DFT results

Formula, Space group, System, Functional, Result
Y₂PdZn, P4/mmm, -, DFT (PBEsol), density of states within about 0.2 eV of the Fermi level 0.647 states/eV per atom; mean Fermi velocity 4.357 10⁵ m/s; shear modulus (Hill average) 35.34 GPa; Young's modulus (Hill average) 92.44 GPa; elastic constant C11 125.8 GPa; elastic constant C12 64.70 GPa
SiBr₃, R3̄, -, PET-OMat-S+D3(BJ) (machine-learned potential), shear modulus (Hill average) 4.20 GPa; Young's modulus (Hill average) 10.56 GPa; elastic constant C11 16.06 GPa; elastic constant C12 5.01 GPa; elastic constant C13 1.28 GPa; elastic constant C33 18.15 GPa
CeIrCoSi2, F222, -, MACE-MPA-0 (machine-learned potential), shear modulus (Hill average) 76.83 GPa; Young's modulus (Hill average) 195.6 GPa; highest zone-centre vibration of the computed cell 383.7 cm⁻¹; energy relative to the I-4m2 order -12.05 meV/atom; Poisson's ratio (Hill average) 0.273; longitudinal speed of sound in a polycrystal 5.179 km/s
ordered MoReS₃.₅Se₀.₅, P3m1, at 0.5 GPa, r2SCAN+D3(BJ), density of states within about 0.4 eV of the Fermi level 0.480 states/eV per atom